Calculated properties

amorphous oxide with a metal composition of In:Ga:Zn = 2:3:1, O atom (neighbours Ga at 1.94 Å (which has 5 O), Ga at 2.06 Å (5 O), In at 2.23 Å (5 O), In at 2.37 Å (6 O)), defect-free, quenched sample 8, 1 eV broadening, energy scale calibrated to ZnO's measured peak by r2SCAN with a full core hole (remark: such values missed their lab check; a learned potential made the glass) -> O K-edge absorption threshold (taken at a cross-section of 0.25 Mb) 532.12 eV, O K-edge XAS centroid (528–548 eV) 538.50 eV, energy of the 1st of 4 peaks in the oxygen K-edge X-ray absorption spectrum 533.9 eV, energy of the 2nd of 4 peaks in the O K-edge XANES 536.5 eV, position of the 3rd of 4 oxygen K-edge X-ray absorption peaks 540.6 eV, oxygen K-edge absorption peak energy (4th of 4 peaks) 544.7 eV
GaF3(01-12) at its fivefold site, reaction Ga(dmae)2* + F* + Hdmae(g) → Ga(dmae)3* + HF(g) (dmae = 2-dimethylaminoethoxide) at a top Ga atom (originally bonded to 5 F), 2.01 nm² cell by rev-vdW-DF2//r2SCAN+rVV10 (remark: not checked against measurements; a state may be metastable) -> reaction energy of the ligand's uptake -0.12 eV
surface reaction CH₃CH₂OH* → CH₂CH₂OH* + H* over Rh(111) in the presence of 1.9 adsorbed acac groups per nm², 1.57 nm² cell, acac: acetylacetonate by r2SCAN+rVV10//rev-vdW-DF2 (remark: the same calculation in rev-vdW-DF2 missed its lab check on clean surfaces' barriers; any barrier to entering the layer is left out; the slab's lower magnetic state isn't used) -> TS energy vs. gas-phase reactant -0.44 eV
transfer of one nitrogen atom from N₂O* to the surface, leaving NO*, on Mo(110) initially covered with 2.3 EtCp groups/nm², 1.75 nm² cell by harmonic transition-state theory on RPBE//rev-vdW-DF2 -> log10(k_rev/s⁻¹) at 300 °C, per site at unit coverages -7.0, log10 of the reactive sticking coefficient at 300 °C, neglecting site blocking by the layer 0.0
Si on Hf's site near the interface of amorphous HfO2 on amorphous InGa3Zn2O8, 0.8 Å into the amorphous HfO2 from interface 2, at a site bonded to 6 O by TASK (remark: one site in one model; shallow levels aren't counted) -> thermodynamically stable charge state for all Fermi levels in the gap of amorphous InGa₃Zn₂O₈ 0.00 e
non-crystalline In-Ga oxide of metal composition In:Ga = 1:2, O atom (bonded to 2 In and 2 Ga at 1.88 to 2.31 Å), defect-free, quenched sample 3 by LAK on r2SCAN geometries (remark: such values missed their lab check; a learned potential made the glass) -> C_Q(¹⁷O) 2.76 MHz
zinc-blende GaAs (space group F-43m), Si on As's site next to a vacancy of As, charge -1, spin 1/2, about C1 symmetry, nucleus: Ga with 4 As at 2.45 to 2.46 Å, 4.13 Å from the atom with the most spin by hybrid DFT (HSE06) (remark: this charge is never the stable one; the isotropic part lacks core polarization) -> smallest-magnitude principal value of the ⁶⁹Ga hyperfine tensor 141 MHz, intermediate-magnitude principal value of the ⁶⁹Ga hyperfine tensor 143 MHz, ⁶⁹Ga A-tensor eigenvalue of largest magnitude 160 MHz
non-crystalline In-Zn oxide of metal composition In:Zn = 2:1, In atom (bonded to 5 O; to 6 O without the defect; 2.51 Å from the defect) at an O vacancy holding one H (charge +1; as H on metal; the missing O was bonded to 4 In and 1 Zn; nearest metals Zn at 2.1 Å, In at 2.3 Å, In at 2.3 Å, In at 2.5 Å and In at 2.7 Å) by DFT (r2SCAN) (remark: such values missed their lab check, which had only other elements; a learned potential made the glass) -> QCC C_Q for In-115 -285 MHz, electric field gradient asymmetry parameter 0.51
IrO₂ (space group P4₂/mnm), Bi impurity, rich limits set by the pure elements or spontaneous vacancies, ignoring other compounds by RPBE on r2SCAN geometries (remark: the same calculation in r2SCAN missed its lab check) -> equilibrium activation energy Q for diffusion via Ir vacancies in the Ir-rich limit, measured from its lowest-energy site 5.89 eV, equilibrium activation energy Q for diffusion via Ir vacancies in the O-rich limit, measured from its lowest-energy site 4.07 eV
layered hexagonal (held flat) GaN with Li on 4.17% of the cation sites and Ti on 8.33% of the cation sites, stress-free, one quasi-random Ga42Ti4Li2N48 cell by r2SCAN+rVV10 (remark: not checked against measurements) -> total energy relative to the wurtzite structure 374.6 meV per formula unit
gas-phase reaction Ga(CH₃)₃ + CH₃CH₂OH → Ga(CH₃CH₂O)(CH₃)₂ + CH₄ by PBE0-D3(BJ)//ωB97X-D3(BJ) (remark: the same calculation in ωB97M-V missed its lab check on activation energies) -> enthalpy of activation at 298 K (singlet pathway, from separated reactants) 22.9 kJ/mol
ZrN(100), bare before modification, with each of 4.8 N per nm² replaced by 3 F, 0.84 nm² cell by r2SCAN+rVV10 (remark: a rebuilt layer, which a real surface needn't reach; its electronic state is in doubt) -> q_F from Bader charge analysis, averaged over added F with 2 Zr in the first coordination shell -0.77 e, mean bonded F-Zr interatomic distance, added F attached to 2 Zr 2.137 Å
Ge on Ga's site with added H near the interface of Al2O3 on GaN(0001), 3.5 Å into the GaN from interface 1, the Ga face, (0001), of GaN against Al2O3 by HISS (remark: one site in one model; the passivant doesn't stay bonded at the defect; its depth differs with its charge; not checked against measurements) -> binding energy (BE) relative to gas-phase atomic H (EF − E_VBM = 0 in GaN, positive means bound) 4.51 eV, E_bind(H) (isolated-atom reference, exothermic positive, EF at midgap of GaN) 2.48 eV
α-cristobalite SiO2(101) with 4.9 single silanols per nm², band of the rock of CH2 bonded to C and Si (mixed with the rock of CH3 bonded to C; rock of CH2 bonded to two C; one mode per cell) at the reacting site after the step O-H* + Si(nPr)Cl3 → O-Si(nPr)Cl2* + HCl, 1.6 nm² cell by r2SCAN+rVV10 (remark: not checked against measurements; the product may have lower forms) -> per-cell infrared absorption intensity for light polarized normal to the surface 2.4 km/mol
cluster of 3 Nb atoms on W(110) precovered with 0.5 ML of O at threefold sites in a (2×1) pattern, lowest form found, including any reaction with the surface by RPBE (remark: the same calculation in r2SCAN+rVV10 missed its lab check; it reacts with the surface, and a lower structure may well be missing) -> −E_form per atom of the adsorbed cluster, relative to isolated adatoms (positive = stable) 0.96 eV, energy per atom relative to the bulk metal -0.09 eV, mean adsorption energy per atom relative to free atoms (positive = exothermic) 6.47 eV
gaseous ZrBr3, name: zirconium tribromide by G0W0@ωB97X-D3(BJ)//ωB97X-D3(BJ) (remark: not checked against measurements) -> EB of occupied level 1 (numbered from the HOMO, degenerate levels grouped) 8.1 eV, EB of occupied level 2 (numbered from the HOMO, degenerate levels grouped) 11.0 eV, EB of occupied level 3 (numbered from the HOMO, degenerate levels grouped) 11.5 eV, EB of occupied level 4 (numbered from the HOMO, degenerate levels grouped) 12.3 eV, EB of occupied level 5 (numbered from the HOMO, degenerate levels grouped) 12.8 eV, EB of occupied level 6 (numbered from the HOMO, degenerate levels grouped) 23.8 eV
Pd₂Si (space group P6̄2m), vacancy-assisted Zr migration, on Pd's site, paired with a vacancy of Pd by RPBE on r2SCAN geometries (remark: not checked against measurements; the whole cell distorts, so it may depend on the cell's size) -> impurity–vacancy binding energy (positive if attractive) 0.09 eV
protolysis reaction Ti(CH₃)Cl₃(g) + (CH₃)₂NNH₂(g) → Ti(CH₃N(CH₃)NH)Cl₃(g) + CH₄(g) by PW6B95-D3(BJ)//ωB97X-D3(BJ) (remark: the same calculation in ωB97M-V missed its lab check on transition metals' reaction enthalpies) -> ΔrH(298 K) -169.9 kJ/mol
HfZrO₄ (space group Pc), substitutional Sc on the Hf site complexed with substitutional La on the Hf site, polar orthorhombic phase, Hf and Zr in alternate (001) planes, charge -1, spin 1/2, about C1 symmetry, nucleus: Sc with 7 O at 2.06 to 2.31 Å, part of the defect, 2.1 Å from the atom with the most spin by DD-PBE0 on HSE06 geometries (remark: this charge is never the stable one) -> Voronoi spin population of the atom -0.010 electrons
AlH2(iPr-amd) adsorbed on Al-terminated Ni2Al3(10-11), iPr-amd: N,N'-diisopropylacetamidinate by r2SCAN+rVV10//rev-vdW-DF2 (remark: the same calculation in rev-vdW-DF2 missed its lab check on binding energies) -> Gibbs free energy change on adsorption (harmonic) at 200 °C and 10 Pa -0.67 eV, Gibbs free energy change on adsorption (harmonic) at 300 °C and 10 Pa -0.32 eV, Gibbs free energy change on adsorption (harmonic) at 400 °C and 10 Pa 0.02 eV
β-Ga₂O₃, substitutional Ge on the Ga site complexed with substitutional Fe on the Ga site, charge +1, spin 5/2, on the Ga site with 4 O at a mean 1.84 Å and the Ga site with 6 O at a mean 2.00 Å, about C1 symmetry, nucleus: O with 2 Ga at 1.84 to 1.93 Å and 1 Fe at 1.95 Å, 1.95 Å from the atom with the most spin by r2SCAN on HSE06 geometries (remark: in a test radical the isotropic part was over 25% off the all-electron value) -> ¹⁷O A_iso -15.4 MHz, uniaxial hyperfine constant b of the oxygen-17 nucleus (A∥ = a + 2b) -2.36 MHz
Ga on Si's site near the interface of Si3N4 on the polar faces of Al0.25Ga0.75N, 3.7 Å into the amorphous Si3N4 from interface 2, the N face, (000-1), of Al0.25Ga0.75N against Si3N4, at a site bonded to 4 N by DFT (r2SCAN) (remark: one site in one model; shallow levels aren't counted) -> stable charge state for EF from EV to EC in Al₀.₂₅Ga₀.₇₅N -1 e
HF-facilitated water attack on cluster-modeled SiO₂ (Si(OSiH₃)₃-OH) with Si-O bond rupture in an aqueous medium, 3 further explicit waters, etchant at 1 mol/L, associative path by ωB97M-V/SMD//B3LYP-D4 (remark: this method missed its lab check) -> Eel(reactant complex) − Eel(separated reactants) -40.7 kJ/mol, E_elec rel. to isolated reactants (TS1, Si-O formation, 3 × H transfer) 18.5 kJ/mol, E_elec rel. to isolated reactants (INT, adduct) -12.6 kJ/mol, electronic energy of TS2 (Si-O bond cleavage) relative to the separated reactants -9.3 kJ/mol, electronic energy of the product complex relative to the isolated reactants -39.6 kJ/mol
SiC (space group P6₃mc), substitutional Fe on the Si site at the C core of the basal 30° Shockley partial dislocation, 4H polytype, Burgers vector 1/3⟨1-100⟩, line along ⟨11-20⟩, glide plane (0001), core structure: glide set, with its core atoms paired along the line, one defect per 12.3 Å of line by HSE06 on r2SCAN geometries (remark: the same calculation in r2SCAN missed its lab check in Si) -> segregation energy to the dislocation with EF at VBM + 0.46 eV, sign chosen so that positive means attraction 1.37 eV, segregation energy to the dislocation with EF at VBM + 2.39 eV, sign chosen so that positive means attraction 0.81 eV
otherwise Cl-terminated Ge(001)-(2×1), reaction SiHCl3(g) → SiCl3* + H* (dissociative adsorption) at the two atoms of one dimer (bare Ge and bare Ge), 2.56 nm² cell by HSE06-D3(BJ)//r2SCAN+rVV10 with a ωB97M-V cluster correction (remark: r2SCAN+rVV10 missed its lab check on barriers) -> activation barrier from the adsorbed state 1.34 eV, relative energy of the transition state (zero = separated reactants) 0.53 eV, barrier for the reverse reaction 2.22 eV, effective energy barrier (largest climb from any state to any later state on the path) 1.34 eV
InAl₇N₈ (space group Cm), interstitial O atom, an ordered alloy, with the pure elements as reservoirs by rev-vdW-DF2 with HSE06 band edges (remark: a lower state may be missing; not checked against measurements) -> formation energy for EF in the middle of the band gap 0.50 eV
Ti₂AlN (space group P6₃/mmc), vacancy-assisted vanadium migration, on Al's site, paired with a vacancy of Al by DFT (r2SCAN) -> magnetic moment of V at the transition state 1.99 μB, transition-state relaxation volume 2.3 Å^3, shortest V–Ti separation in the transition-state geometry 2.80 Å, shortest V–Al separation in the transition-state geometry 2.89 Å
MoP (space group P6̄m2), Pd impurity, rich limits set by the pure elements or spontaneous vacancies, ignoring other compounds by PBEsol on r2SCAN geometries (remark: not checked against measurements) -> equilibrium interstitial diffusion activation energy Q in the Mo-rich limit, measured from its lowest-energy site 5.13 eV, equilibrium interstitial diffusion activation energy Q in the P-rich limit, measured from its lowest-energy site 6.64 eV
non-crystalline In-Zn oxide of metal composition In:Zn = 1:2, Zn atom (bonded to 4 O; 3.20 Å from the defect) at interstitial H (charge -1; as H on metal; nearest metals Zn at 1.7 Å, Zn at 1.8 Å, In at 2.9 Å, Zn at 3.0 Å and Zn at 3.2 Å) by DFT (r2SCAN) (remark: such values missed their lab check; a learned potential made the glass; usually not the lowest form at this charge) -> ⁶⁷Zn quadrupolar coupling constant C_Q 44.4 MHz, electric field gradient asymmetry parameter 0.39
nitrogen interstitial close to the SiO₂/Si₃N₄ interface, 1.3 Å into the amorphous Si3N4 from interface 1, bonded to 1 N + 1 Si at charge +1, bonded to 1 N + 2 Si at charge -1, Fermi level at the VBM of amorphous Si3N4, against N2 molecules by HISS (remark: one site in one model; not checked against measurements) -> formation energy for a defect charge of +1 1.42 eV, formation energy for a defect charge of 0 2.46 eV, formation energy for a defect charge of -1 5.68 eV
pristine (001) facet of monoclinic-phase ZrO₂, ordered monolayer of the thiol C18H38S (R-SH → RS* + H*, R = octadecyl, H* on a surface anion) by rev-vdW-DF2 (remark: this kind of calculation missed its lab check; at one density or more, includes a rearrangement of the surface) -> grafting density σ with the lower energy per molecule (tested at 2.48 and 3.73) 3.73 molecules/nm²
zinc-blende AlAs (space group F-43m), Si on Al's site next to Te on As's site, charge 0, C3v symmetry, local vibrational mode: the 3rd highest of 3, in a phonon gap by RPBE at r2SCAN's lattice (remark: its lab check passed, but had no case like this) -> harmonic mode frequency ω (64-site supercell, Brillouin zone sampled at one point) 245 cm-1